DFT results

Q: What does r²SCAN give for Al diffusion along the Σ17 (410)[001] symmetric tilt grain boundary in fcc Cu (remark: this method missed its lab check)?
A: The segregation energy referenced to the solute's lowest-energy site in bulk Cu (negative values favor segregation) is -0.16 eV.